r2SCAN gives an O atom (bonded to 3 Ga; 3.03 Å from the defect) at interstitial H (charge +1; as a hydroxyl; nearest metals Ga at 2.4 Å, Ga at 2.5 Å, Ga at 2.5 Å, Ga at 2.7 Å and Ga at 2.8 Å) in amorphous Ga2O3 (remark: such values missed their lab check; a learned potential made the glass) a C_Q (e²qQ/h) of ¹⁷O of 5.65 MHz and an asymmetry parameter η of the electric field gradient tensor of 0.24. r2SCAN gives interstitial O in amorphous InGaZnO4 (at a site where it rests at charge 0 as a peroxide ion, with O bonded to In at 2.15 Å, Ga at 2.20 Å, In at 2.30 Å, and O bonded to Ga at 1.95 Å, Zn at 2.13 Å) (remark: a learned potential made the glass; not checked against measurements, and a related check on crystals missed; a single hole may be bound too weakly; one site in one model; includes a lasting rearrangement of the glass) a correlation energy U including structural relaxation of -0.67 eV. r2SCAN predicts that C2MoY [Pnma] (r²SCAN meta-GGA geometry, axes labelled c, a, b from longest to shortest) has a G/A (ballistic) across (111) of 0.389 ×10¹⁵ S/m². PBEsol on HSE06 geometries gives substitutional Fe on the Si site (Fe_Si) in sinoite (N2OSi2) (charge +1, spin 3/2, about C1 symmetry, nucleus: Si with 1 O at 1.61 Å and 3 N at 1.71 to 1.76 Å, 2.99 Å from the atom with the most spin) (remark: the ground state is unsure) a spin density integrated over the atom's Voronoi cell of 0.014 electrons.